DFT results

Zr2TaGe6 [C222], (001) surface, 13.9 Å film / hybrid DFT (HSE06) / calculated electronic band gap 0.00 eV
Fe8Sn(001) [I4/mmm], thickness t = 5.3 Å / hybrid DFT (HSE06) / magnetization M 2.65 μB/atom
Ca4CuAg3Te4F4 [I-42m] / DFT (PBEsol) / average electron effective mass 0.22 m0
BaMnPtO6 [P312], (11-20) surface, 7.7 Å film / LDA+U / largest atomic spin magnetic moment 2.915 Bohr magnetons
SrAgZn2In(100) [Imm2], thickness t = 4.3 Å / hybrid DFT (HSE06) (remark: doubtful: it includes the strain energy of another functional's geometry) / surface energy 0.73 J m⁻²
ZrTiTe3 [P21/m] / PET-OMat-S (machine-learned potential) / V/N 26.7 Å³ per atom
Zn2SnGeW2O12 [P-3] / DFT (PBEsol) / static ε_r 28.9
PdAg8 [I4/mmm], neutral Ag self-interstitial, 27-site supercell, μ_Pd at the Pd-rich limit / DFT (r2SCAN) (remark: doubtful: the cell, or its vacuum, may be too small for this result) / E_form 4.67 eV
Ca2AgGa3Ge4 [P-4m2] / hybrid DFT (HSE06) / electronic DOS in a window of about ±0.4 eV centered on the Fermi energy 0.262 states/eV per atom
HfPd2Cu [P4/mmm], neutral vacant Pd site, 32-atom host supercell, chemical potentials taken from the elemental phases / DFT (r2SCAN) / E_form 2.46 eV
PtPdTe2Se2 [P21/c] / rVV10 (remark: doubtful: it includes the strain energy of another functional's geometry) / heat of formation -0.18 eV per atom
Mg6Si2SO [C2/m] / DFT (PBEsol) / calculated electronic band gap 0.00 eV
Sc3NiZn2 [C2/m], Pt at the Ni position, 1 of 4 replaced / MS1 / electronic DOS in a window of about ±0.4 eV centered on the Fermi energy 0.648 states/eV per atom
InGaAl3O8 [Cm] / rMS-RPBEl / electronic DOS in a window of about ±0.4 eV centered on the Fermi energy 0.416 states/eV per atom
ordered Zr0.75Ti0.25AuIn2 [I4/mmm] / DFT (r2SCAN) / heat of formation -0.41 eV per atom
CoPtNi2Al4 [I4/mmm] / DFT (PBEsol) / electronic DOS in a window of about ±0.4 eV centered on the Fermi energy 0.499 states/eV per atom / spin polarisation near the Fermi level -11.37 % / largest atomic spin magnetic moment 0.680 Bohr magnetons
CdHg4As2I4 [P21], neutral vacant As site (site 1 of 2), 44-atom host supercell, chemical potentials taken from the elemental phases / DFT (PBEsol) / E_form 1.80 eV
Sr4RuFeO8 [Cmmm], neutral Sr self-interstitial, 28-atom supercell / DFT (PBEsol) / electronic DOS in a window of about ±0.4 eV centered on the Fermi energy 0.397 states/eV per atom / spin polarisation near the Fermi level 12.12 % / net spin magnetization integrated over the cell 8.76 Bohr magnetons / largest atomic spin magnetic moment 3.107 Bohr magnetons
MgTi4N5(010) [Immm], thickness t = 4.2 Å / hybrid DFT (HSE06) / electronic DOS in a window of about ±0.2 eV centered on the Fermi energy 0.216 states/eV per atom
Ti2InS(11-20) [R3m], thickness t = 6.7 Å / DFT (PBEsol) / avg. NN distance r_NN 2.507 angstrom / slab thickness between the outermost nuclei 5.418 angstrom / closest atom–atom distance 2.347 angstrom
CsH [P63/mmc], (10-10) surface, 14.9 Å film / DFT (PBEsol) / EA 0.50 eV
ordered Na2AlScTe2.5Se1.5 [Cm] / DFT (PBEsol) (remark: doubtful: the gap is so narrow that the bands may be inverted) / average electron effective mass 1.33 m0
V7Ru(100) [I4/mmm], thickness t = 4.2 Å / vdW-DF2 (remark: doubtful: it includes the strain energy of another functional's geometry) / surface energy 2.26 J m⁻²
ZrCuGa [F-43m], neutral vacant Zr site, 48-atom supercell / DFT (r2SCAN) / mean outward relaxation of the nearest neighbours around the defect -0.956 angstrom / maximum host-atom displacement 0.956 angstrom